LiMgVO4 (Cmcm), Pt-on-Li substitution (Pt_Li), site fraction 1/4
functional: DFT (PBEsol)
substitutional energy: 5.90 eV

Hf2Sn2Se3S5 (Cm)
functional: DFT-LDA
remark: doubtful: it includes the strain energy of another functional's geometry
ΔE_mix vs. Cm Sn4Se3S5 and Cm Hf4Se3S5: 52.58 meV/atom

ZnPO3 (R3)
functional: PBE+D3(BJ)
atomic volume: 14.5 Å³/atom

Ba2SrHfTi2O9 (Cmmm)
functional: rSCAN
remark: doubtful: it includes the strain energy of another functional's geometry
ΔE_mix vs. Cmmm Ba2SrTi3O9 and Cmmm Ba2SrHf3O9: 9.373 meV/atom